Computed values

Within MS0, the (11-20) surface plane of trigonal Ce<sub>2</sub>O<sub>2</sub>S in #164 (3.9 Å slab) is found to have a computed band gap of 0.48 eV. A neutral nitrogen interstitial in trigonal InGa<sub>6</sub>AlN<sub>8</sub> in #156 (supercell of 48 atoms) was studied in r²SCAN, where its net spin moment of the cell equals 1 μB and its largest spin moment on one atom equals 0.319 μB. RuPt4NiSi4 in Pm was studied in r²SCAN, where its computed band gap equals 0.00 eV. Within PBEsol, boron-site gallium in cubic AgBC<sub>4</sub>N<sub>4</sub> in #215 (1-in-4 replacement) is found to have a substitution energy of 1.33 eV. Within HSE06, the (11-20) surface plane of rhombohedral CdAlSbS in #160 (6.4 Å slab) is found to have a surface energy of 0.48 J/m2. Within PBEsol, the (001) surface plane of orthorhombic TiGe in #63 (9.2 Å slab) is found to have a density of states within about 0.2 eV of the Fermi level of 0.504 states/eV per atom. Within r²SCAN-L, lithium-site copper in cubic Li<sub>2</sub>MgIn in #225 (1-in-16 replacement) is found to have a density of states within about 0.4 eV of the Fermi level of 0.286 states/eV per atom. Mo substituting for V in 1T-VS2 in P-3m1 (1 in 9) was studied in r²SCAN+D3(BJ), where its density of states within about 0.4 eV of the Fermi level equals 0.464 states/eV per atom, its spin polarisation near the Fermi level equals 41.73 %, its net spin moment of the cell equals 4.069 μB and its largest spin moment on one atom equals 0.688 μB. Within HLE17, silver-site iridium in monoclinic Ag<sub>2</sub>CO<sub>3</sub> in #11 (12.5% Ir-doped) is found to have a net spin moment of the cell of 2.006 μB and a largest spin moment on one atom of 1.510 μB. Within PBEsol, barium-site potassium in tetragonal BaAl<sub>4</sub> in #139 (20% K-doped) is found to have a density of states within about 0.4 eV of the Fermi level of 0.273 states/eV per atom. Within PBEsol, Sr2GeSe4 in Ama2 (remark: doubtful) is found to have a hole mass (harmonic mean over directions) of 0.654 m_e. N substituting for O (site 2 of 4) in Sr4Cr3O10 in I4/mmm (10% N) was studied in PBEsol+DMFT (remark: not the ground state), where its largest lasting moment of a d shell in the paramagnet equals 2.754 μB and its largest instantaneous moment of a d shell equals 2.970 μB. Within HSEsol, the (110) surface plane of tetragonal Y<sub>3</sub>Au<sub>2</sub>Zn in #123 (12.6 Å slab) is found to have a work function of 3.49 eV. Within PBEsol+SOC, the (101) surface plane of tetragonal U<sub>3</sub>Si (7.3 Å slab) is found to have a density of states within about 0.2 eV of the Fermi level of 3.036 states/eV per atom. Within PBEsol, tetragonal HfTi<sub>3</sub>C<sub>2</sub>N<sub>2</sub> in #99 is found to have a formation energy of -1.40 eV/atom. A sheet of HfZr2S6 in P-31m (1 layer) was studied in r²SCAN+D3(BJ), where its formation energy equals -1.80 eV/atom. orthorhombic NaMg<sub>2</sub>AlSe<sub>2</sub>S<sub>2</sub> in #42 was studied in LDA, where its computed band gap equals 2.64 eV. orthorhombic Fr<sub>9</sub>Bi<sub>2</sub>Sb in #71 was studied in PET-MAD-S 1.6 (machine-learned potential) (remark: doubtful: it relaxed to a cell whose proportions differ from the given one's by over 8%), where its shear modulus (Hill average) equals 4.96 GPa, its Young's modulus (Hill average) equals 13.20 GPa, its highest zone-centre vibration of the computed cell equals 78.48 cm⁻¹, its Poisson's ratio (Hill average) equals 0.332, its longitudinal speed of sound in a polycrystal equals 1.822 km/s and its transverse speed of sound in a polycrystal equals 0.914 km/s. Within BLYP, the (110) surface plane of Heusler ScPt<sub>2</sub>In (9.2 Å slab) is found to have a computed band gap of 0.00 eV. rhombohedral Zr<sub>2</sub>GaC in #166 was studied in r²SCAN, where its lattice constant a equals 3.331 Å, its lattice constant c equals 21.05 Å, its density equals 6.505 g/cm³, its mean distance to the nearest neighbour equals 2.467 Å and its mean distance from C to its 6 nearest neighbours equals 2.306 Å. Bi substituting for Sb (5-fold site) in Ba2ScPd4Sb3 in P-4m2 (16.7% Bi) was studied in HSE06, where its density of states within about 0.4 eV of the Fermi level equals 0.425 states/eV per atom. Within MS-PBEl, As substituting for N (site 3 of 7) in Sc4In3N7 in Imm2 (1 in 14) (remark: doubtful: it includes the strain energy of another functional's geometry) is found to have a substitution energy of 3.15 eV. Silver-site sodium in cubic Pd<sub>2</sub>AgTe<sub>4</sub> in #227 (1-in-8 replacement) was studied in SG4, where its density of states within about 0.4 eV of the Fermi level equals 0.573 states/eV per atom. The (11-20) surface of Ta2WMoC4 in P3m1 (5.9 Å film) was studied in HSE06, where its computed band gap equals 0.00 eV. orthorhombic Nb<sub>3</sub>As<sub>2</sub>P in #44 was studied in PBEsol, where its formation energy equals -0.87 eV/atom. The (010) surface plane of orthorhombic Ag<sub>2</sub>GeSbS<sub>4</sub> in #31 (12.0 Å slab) was studied in r²SCAN, where its mean distance to the nearest neighbour equals 2.414 Å, its distance between the film's outermost nuclei equals 9.854 Å and its shortest distance between two atoms equals 2.295 Å. Within HSE12s, a (101)-oriented film of Hf<sub>3</sub>Ru<sub>2</sub>Pd (thickness ≈ 12 Å, indexed as {310} in the underlying cubic cell, Os substituted for the outermost Ru) is found to have a density of states within about 0.2 eV of the Fermi level of 0.500 states/eV per atom. Within PBEsol, vanadium-site bismuth in L12 VPd<sub>3</sub> (1-in-8 replacement) (remark: not the ground state) is found to have a substitution energy of 0.19 eV. monoclinic Sr<sub>2</sub>ZrSnO<sub>6</sub> in #14 was studied in PBEsol, where its mean electron effective mass equals 0.57 m_e. The (100) surface plane of tetragonal Ir<sub>3</sub>Co in #139 (5.6 Å slab) was studied in r²SCAN, where its mean distance to the nearest neighbour equals 2.606 Å, its distance between the film's outermost nuclei equals 3.726 Å and its shortest distance between two atoms equals 2.590 Å. Within r²SCAN, tantalum-site molybdenum (site 2 of 3) in trigonal Ti<sub>3</sub>Ta<sub>3</sub>V<sub>2</sub>C<sub>4</sub> in #156 (1-in-12 replacement) is found to have a lattice constant a of 3.079 Å, a lattice constant c of 18.84 Å, a mean distance from the doped site to its 6 nearest neighbours of 2.213 Å and a change in volume per atom of -0.200 %. Within PBEsol, a neutral chromium-on-thallium antisite defect in rhombohedral Tl<sub>2</sub>Cr<sub>2</sub>PbO<sub>8</sub> in #166 (relative to the pure elements, supercell of 26 atoms) is found to have a formation energy of 1.30 eV.